Task: estimate the r²SCAN+rVV10//rev-vdW-DF2 result for SiH3SiHSiH3* on Co/Si-terminated CoSi(100) bearing 0.6 pre-adsorbed 1,4-diisopropyl-1,4-diazabutadiene (iPr-dad) molecules per nm² (1.56 nm² cell, iPr-dad: 1,4-diisopropyl-1,4-diazabutadiene) (remark: the same calculation in rev-vdW-DF2 missed its lab check on clean surfaces; the slab's lower magnetic state isn't used; the clean surface's cell may differ in width).
Answer: change in adsorption energy relative to the clean surface (positive = weaker binding) -0.12 eV

Q: What does LAK on r²SCAN geometries give for an O atom (bonded to 3 Ga at 1.87 to 2.11 Å) in amorphous Ga-Zn oxide (Ga:Zn = 5:1) (defect-free, quenched sample 5) (remark: such values missed their lab check; a learned potential made the glass)?
A: The ¹⁷O C_Q is 3.14 MHz.

Q: What does PBEsol on HSE06 geometries give for Co on La's site in hexagonal La2O3 (P-3m1) (charge +1, spin 5/2, about C3v symmetry, nucleus: Co with 4 O at 1.79 to 1.84 Å, part of the defect and with the most spin) (remark: not checked against measurements)?
A: The C_Q(⁵⁹Co) is 66.8 MHz.

Q: What does RPBE on r²SCAN geometries give for hafnium in place of an tantalum atom in amorphous Cu50Ta50 (mean of the per-site values) (remark: the same calculation in r2SCAN missed its lab check; a learned potential made the glass; only 1 site gave a value; sites were chosen for an easy hop of the host's atom)?
A: The ΔQ relative to Ta self-diffusion (ΔE_m − E_b, vacancy mechanism, E_b > 0 for attraction) is -1.15 eV.

Q: What does r²SCAN+rVV10 give for La on Bi's site in rhombohedral Bi2Te3 (R-3m)?
A: The Bader charge on La for defect charge state q = 0 is 1.73 e.

Task: estimate the HSE06 (partly with r²SCAN force constants) + T-matrix result for Ga-site Sr in wurtzite gallium nitride (#186) (q = -1) (remark: not checked against measurements; the defect's scattering is probably a little low; a charged defect's resonance can depend on the cell's size; from a small supercell, whose images affect the defect strongly).
Answer: frequency of the lowest phonon-scattering resonance, sharp or broad, determined from scattering phase shifts 2.9 THz

Q: What does r²SCAN+rVV10 give for the band of the Si-O stretch of OH bonded to Si (5 modes per cell) at the reacting site before the step O-H* + MoO2Cl2 → O-MoO2Cl* + HCl on OH-functionalized Si(111) surface with one group bonded to each top-layer Si (slab model with a cell area of 1.2 nm²) (remark: an idealized termination)?
A: The average interatomic distance in the bonds that stretch is 1.672 Å and the Cartesian interatomic force constant along the bond is 22.7 eV/Å².

Task: estimate the HSE06 hybrid DFT result for Mg-site B adjacent to Mg-site Li in rocksalt magnesium oxide (ground-state structure at each charge state q) (remark: not checked against measurements).
Answer: V_rel (q = +1, E_F = VBM) 1.8 Å^3 and ΔV_rel (q = +1, E_F = E_C) 12.2 Å^3

Q: What does HSE06 hybrid DFT give for interstitial Au in FeSi-type RuSi (P213)?
A: The nearest-neighbor Au-Si distance (charge state +1) is 2.21 Å, the nearest-neighbor Au-Si distance (charge state 0) is 2.21 Å and the nearest-neighbor Au-Si distance (charge state -1) is 2.21 Å.

Q: What does rev-vdW-DF2 give for the reaction cyclo[C(CH3)(SiI)CHCHCHCH]* → cyclo[C(CH3)(Si)CHCHCHCH]* + I* on Si-terminated ZrSi2(021) (axes c < a < b) (remark: not checked against measurements)?
A: The reaction energy at infinite separation of the adsorbed species is -1.01 eV.

Task: estimate the r²SCAN+rVV10 result for the band of the O-H stretch of weakly hydrogen-bonded OH bonded to Si (one mode per cell) at the reacting site after the step O-HfCl3* + H2Se → O-HfCl2(SeH)* + HCl (earlier: HfCl4 binds at O-H and loses Cl as HCl) on hydroxylated (101) face of α-cristobalite SiO2 with 4.9 OH nm⁻² present as single silanols (slab model with a cell area of 1.6 nm²) (remark: such values missed their lab check in r2SCAN+rVV10; the product may have lower forms; rough for a hydrogen-bonded group).
Answer: Morse-corrected vibrational frequency 3147 1/cm

Task: estimate the r2SCAN meta-GGA result for B on Al's site next to a vacancy of N in wurtzite AlN (P63mc) (charge +1, Cs symmetry, local vibrational mode: the highest of 2) (remark: may lie within the host's longitudinal optical band).
Answer: Δω_harm (¹¹B→¹⁰B at defect B) 27.6 1/cm and ν_harm(¹⁵N) − ν_harm(¹⁴N) for substitution of one N at a distance of 1.53 Å from the defect B -4.0 1/cm

Q: What does rev-vdW-DF2 with spin-orbit coupling give for a bilayer of GaSe-type GaInS2 (S-Ga-In-S from the bottom) on SnSe2 in AbC AbbA stacking (site order bottom to top, uppercase = anion, coherently strained layers) (remark: not checked against measurements)?
A: The theoretical band-gap energy is 0.58 eV.

Q: What does detailed balance with unit sticking on rev-vdW-DF2 give for the SiH3OCH(CH3)2–TiSi2(131) adsorption system (Strukturbericht C54 substrate, Si/Ti termination, Miller indices in the a < b < c setting) (remark: this method missed its lab check on binding energies; some starts fell apart, so it may be short-lived)?
A: The log10 of the rate constant for desorption in s⁻¹ at 200 °C is -1.9, the log10 of the rate constant for desorption in s⁻¹ at 300 °C is 1.6 and the log10 of the rate constant for desorption in s⁻¹ at 400 °C is 4.0.

Task: estimate the GGA-PBEsol result for the band of the rock of CH3 bonded to Al and Mo (the lower in wavenumber of 2 such; one mode per cell) at the reacting site after the step AlHMe2 → AlMe2* + H* on Mo(110) with no preadsorbed species (slab model with a cell area of 1.1 nm²) (remark: such values missed their lab check in r2SCAN+rVV10; the product may have lower forms).
Answer: harmonic wavenumber 563 1/cm

Task: estimate the ωB97M-V//ωB97X-D3(BJ) result for the protonolysis reaction PtClF(CO)2(g) + HF(g) → PtF2(CO)2(g) + HCl(g) (remark: this method missed its lab check on transition metals' reaction enthalpies).
Answer: H(products) − H(reactants) at 298 K 63.3 kJ/mol, reaction Gibbs energy Δ_rG at 100 °C and 1 bar 64.4 kJ/mol, reaction Gibbs energy Δ_rG at 200 °C and 1 bar 64.5 kJ/mol, reaction Gibbs energy Δ_rG at 300 °C and 1 bar 64.7 kJ/mol and reaction Gibbs energy Δ_rG at 400 °C and 1 bar 64.8 kJ/mol

Task: estimate the RPBE on r²SCAN geometries result for a recoiling S atom in WS2 (tungsten disulfide) (2H stacking, CN = 3 (W), 150-atom cell, 0 K, cell parameters from r2SCAN+rVV10, launched in the [-0.18 -0.82 1 0.12] direction, 50° off the nearest bond, miss distance 0.8 Å from the W atom 3.9 Å in front, one MD trajectory, 11.9 eV PKA) (remark: not checked against measurements).
Answer: stored defect energy after relaxation 5.90 eV

Q: What does HSE06 on r²SCAN geometries give for BP (space group F-43m) doped with 6.7×10²⁰ cm⁻³ Se occupying 1.56% of the P sublattice (periodic charge-neutral doping, pristine r2SCAN lattice constants, SOC not included) (remark: not checked against measurements)?
A: The Fermi level relative to the conduction band minimum of the undoped host at the same electron concentration with a jellium background is 0.201 eV.

Task: estimate the r²SCAN+rVV10 result for rock salt ZnO with Na on 8.33% of the cation sites and Al on 8.33% of the cation sites (stress-free, one quasi-random Zn40Na4Al4O48 cell).
Answer: CN_eff(Zn) 5.8, average bond length l_av of Zn 2.121 Å, CN_eff(Al) 6.0, average bond length l_av of Al 1.951 Å, CN_eff(Na) 6.0 and average bond length l_av of Na 2.254 Å

Q: What does HSE06-D3(BJ)//r²SCAN+rVV10 give for the etch step (*N)2(*NH)SiF + HF(g) + H2O(g) → (*N)2SiF2···*NH2 + H2O(g) (HF adding across the Si-N back bond (to *NH), with H2O as the proton's relay; biaxially strained by -4%) on (0001) surface of β-Si3N4 terminated by NH2 (6.0 nm⁻²) and NH (6.0 nm⁻²) (lateral cell size: 1.38 nm²) (remark: not checked against measurements)?
A: The co-adsorption energy of the two reactant molecules (negative if bound) is -1.34 eV.

Q: What does r2SCAN meta-GGA give for a vacancy of Se in zinc-blende ZnSe (F-43m) (net spin 0 μB at charge +2 and 1 μB at charge +1) (remark: one charge is never the lowest (negative U); one vibration describes it poorly; such barriers missed their lab check, and real ones can be far lower)?
A: The classical activation energy for hole capture at charge +1, from the CC diagram is 0.06 eV.

Task: estimate the r²SCAN+rVV10 result for a (001) BaTiO3/BaSnO3 perovskite SL (2 and 2 cation planes in turn, stress-free, space group Amm2, pseudocubic axes a ≤ b) (remark: not checked against measurements).
Answer: lattice parameter a 4.092 Å, b lattice parameter 4.092 Å, unit cell parameter c 4.028 Å, formula unit volume V_fu 67.46 Å^3, mean interoctahedral B–X–B bond angle 175.2 ° and largest departure of a unit-cell angle from 90° 0.2 °

Q: What does LAK on r²SCAN geometries give for a Ga atom (bonded to 5 O at 1.87 to 2.11 Å) in a-In–Ga–Zn–O with cation ratio In:Ga:Zn = 2:3:1 (quenched structure 6, no defects) (remark: such values missed their lab check; a learned potential made the glass)?
A: The ⁷¹Ga quadrupolar coupling constant C_Q is -13.8 MHz.

Q: What does PBE0-D3(BJ)//ωB97X-D3(BJ) give for the bimolecular oxidative-addition reaction between IrCl(CO)3(g) and CH4(g) producing IrH(CH3)Cl(CO)3(g) (remark: the same calculation in ωB97M-V missed its lab check on activation energies)?
A: The 298 K activation enthalpy for the singlet channel measured from the separated-reactant asymptote is 138.1 kJ/mol.